PBEsol on HSE06 geometries run on amorphous Al2O3/amorphous In3GaZn2O8 heterostructure, In vacancy with added H (charge +1; spin moment 1 μB; 1.6 Å into the amorphous In3GaZn2O8 from the interface; nearest its centre are Zn at 1.1 Å, O at 1.6 Å and O at 2.0 Å) in a stack (remark: atoms' shifts narrowly missed their lab check; one small model of the interface; the passivant doesn't stay bonded at the defect) finished: initial-state Zn 2p binding-energy shift caused by the defect (one atom 1.1 Å from the defect's centre) = 0.18 eV, initial-state O 1s binding-energy shift caused by the defect (one atom 1.6 Å from the defect's centre) = 1.56 eV, initial-state O 1s binding-energy shift caused by the defect (one atom 2.0 Å from the defect's centre) = -0.24 eV, initial-state O 1s binding-energy shift caused by the defect (one atom 2.1 Å from the defect's centre) = -0.03 eV, initial-state In 3d binding-energy shift caused by the defect (one atom 2.4 Å from the defect's centre) = 0.36 eV, initial-state O 1s binding-energy shift caused by the defect (one atom 2.7 Å from the defect's centre) = 0.35 eV
PBEsol on HSE06 geometries run on amorphous HfO2/amorphous InGaZn4O7 heterostructure, O vacancy (charge +2; 5.5 Å into the amorphous InGaZn4O7 from the interface; nearest its centre are Zn at 2.2 Å, In at 2.4 Å and O at 2.5 Å) in a stack (remark: atoms' shifts narrowly missed their lab check; one small model of the interface; includes a wider rearrangement of the stack) finished: initial-state Zn 2p binding-energy shift caused by the defect (one atom 2.9 Å from the defect's centre) = 1.30 eV, initial-state O 1s binding-energy shift caused by the defect (one atom 3.0 Å from the defect's centre, the lower in value of 2 sorts there) = 0.17 eV, initial-state O 1s binding-energy shift caused by the defect (one atom 3.0 Å from the defect's centre, the higher in value of 2 sorts there) = 0.41 eV, initial-state O 1s binding-energy shift caused by the defect (one atom 3.2 Å from the defect's centre) = 0.43 eV, initial-state O 1s binding-energy shift caused by the defect (one atom 3.3 Å from the defect's centre) = 0.97 eV, initial-state Zn 2p binding-energy shift caused by the defect (one atom 3.4 Å from the defect's centre, the lower in value of 2 sorts there) = 0.16 eV